{"formula": "La3AuO6", "sg": "No. 10", "case": "for T = 300 K", "xc": "DFT-r2SCAN", "frequency ω at which the normalized cumulative κL reaches 50% [cm-1]": 71, "frequency ω at which the normalized cumulative κL reaches 90% [cm-1]": 385}